Computed values

B diffusion along the Σ13 (510)[001] symmetric tilt grain boundary in bcc Mo by PBEsol (remark: the same calculation in r2SCAN missed its lab check) => Em(B_i) along [001] 2.81 eV, Em(B_i) along [15̄0] 3.77 eV
boron interfacial diffusion at the coincidence-lattice interface of Rh(111) against Al-terminated Al₂O₃(0001) in its α phase, matched at 3:1 surface cells, rotated by 30°, Al2O3 strained by -2.2% and -2.2% by RPBE (remark: the same calculation in r2SCAN missed its lab check; an idealized interface; the cell's two interfaces act on each other across the thin layer) => Em(B_i) along [1̄01] 1.27 eV, Em(B_i) along [12̄1] 1.27 eV